Compound, Symmetry, Case, Theory, Remark, Result
"CoSi2(111) (bare, Si-Co-Si termination)", -, "surface Si atom (bonded to 3 Co and Si, and to C of the adsorbate; level with the adsorbate-free surface's top heavy atom; one of 2 alike) beside intact adsorbed C2H2, adsorbed at a surface density of 0.91 × 10¹⁴ per cm²", r2SCAN on r2SCAN+rVV10 geometries, -, ground-state q_Bader(Si) 1.07 e; Bader charge of Si with the core hole (hole charge included) 0.14 e
α-cristobalite SiO2(101) with 4.9 single silanols per nm², -, "surface O atom (bonded to Si, and to Hf of the adsorbate; 0.3 Å below the adsorbate-free surface's top heavy atom) beside the adsorbed product of the step O-Hf(OMe)3* + H2S → O-Hf(OMe)2(SH)* + MeOH (earlier: Hf(OMe)4 monomer binds at O-H and loses OMe as MeOH), coverage 0.61 per nm²", HSE06 ΔSCF on r2SCAN+rVV10 geometries, "its lab check passed, but had no case like this; the product may have lower forms", oxygen 1s ionisation energy referred to the adsorbate-free surface's vacuum level after calibration against a single measured line 536.81 eV; O 1s relative binding energy (substrate line set to zero) -1.14 eV
aqueous-phase hydrolysis by H2O of the Si–O bond of the SiO_xN_y model cluster Si(NHSiH3)(OSiH3)(OH)-OSiH3, -, "associative route in pure H₂O, 3 explicit waters in addition to the reactants", ωB97M-V/SMD//B3LYP-D4, this method missed its lab check; the change with temperature is unreliable, "ΔG‡(80 °C, largest rise from reactants or any earlier minimum) 94.1 kJ mol⁻¹; base-10 logarithm of the per-bond Eyring rate (s⁻¹) in neat water at 80 °C -1.1; ΔG‡(160 °C, largest rise from reactants or any earlier minimum) 110.8 kJ mol⁻¹; base-10 logarithm of the per-bond Eyring rate (s⁻¹) in neat water at 160 °C -0.4"
Au adatom on Al-terminated fluorite AuAl2(111), -, "without reconstruction, thermodynamically most stable termination", RPBE, the same calculation in r2SCAN missed its lab check on pure metals' adatoms; this ideal face wouldn't be stable in equilibrium, "barrier height for migration 0.57 eV; activation energy Q for diffusion, formation plus migration, at exact stoichiometry and 300 °C 0.72 eV"
vitreous Hf2Si2O5N2, -, "reaction Hf-N + NH3 → Hf-NH2 + H-N of one molecule with one Hf-N bond, one representative site, d(Hf–N) = 2.33 Å, attacked Hf bound to 6 O + 1 N, leaving N to 1 Si + 3 Hf, ∠Hf–N–X = 90°, 101°, 114°", r2SCAN+rVV10, "barely checked against measurements; a learned potential made the glass; other bonds change too; probably about 0.2 eV too low, to judge by coupled cluster on molecules; the search is unsure in glasses with a metal; includes the molecule's move from another atom, where it may react more easily", activation energy Ea from the lowest-energy pre-reaction state at the bond 1.35 eV
gas-phase dissociative ionization e⁻ + Ru(CO)(PMe3) → Ru(CO)⁺ + PMe3 + 2 e⁻, -, -, B2GP-PLYP-D3(BJ)//ωB97X-D3(BJ), not checked against measurements; a ground state's spin is unsure, thermodynamic threshold energy at 0 K 9.95 eV
2H-MoS2, P63/mmc, Be on Mo's site, r2SCAN+rVV10 with HSE06 band edges, -, E(1−/0) - E_VBM 0.44 eV; E_CBM - E(1−/0) 1.03 eV; E(2−/1−) - E_VBM 1.01 eV; E_CBM - E(2−/1−) 0.47 eV
"Gd–Sc co-doped polar o-phase HfO2 (Pca2_1) with Gd on 6.25% and Sc on 6.25% of cation sites, compensated by vacancies on 3.12% of O sites", -, "stress-free, single Hf28Gd2Sc2O62 special quasirandom structure, collective polarization reversal through the nonpolar tetragonal intermediate", DFT-PBEsol, the same calculation in r2SCAN+rVV10 missed its lab check; real films switch at far lower fields, "forward intrinsic coercive field (maximum-slope estimate from the switching path) 10.1 MV/cm; intrinsic coercive field from the maximum slope of the switching path, backward 7.1 MV/cm"